Simulation summary

Crystal & Symmetry & Case & Theory & Remark & Result \\
\hline
Pt5S3Se5Te2 & P3m1 & Bi substituting for Se (site 5 of 5), 5% Bi & rVV10 & - & density of electronic states g(E) within roughly 0.4 eV on either side of the Fermi level 0.331 states/eV per atom \\
trigonal Co2CdF6 & P-31m & - & DFT-HSE06 & - & highest spin magnetic moment among all atomic sites 2.738 μB \\
orthorhombic ZnCu2Sr2 (100) surface & Immm & 4.2 Å thick & DFT-HSE06 & doubtful & electron work function 2.49 eV \\
α-Mg2C3 & - & Mg-site Mn, 1 of 16 replaced & DFT-HSE06 & - & cell length a 5.266 angstrom; unit cell dimension b 6.403 angstrom; c 3.715 angstrom; average nearest-neighbor distance at the 5-coordinate dopant site 2.278 angstrom; relative change in mean atomic volume -0.067 % \\